Computed values

NbOI₂-structured monolayer NbOCl₂, biaxially strained by -2%, initialized in a polar state and then relaxed / r²SCAN+rVV10 (remark: this method missed its lab check; it has no polar well) / ferroelectric displacement of the metal cations along the M–O chain axis 0.001 Å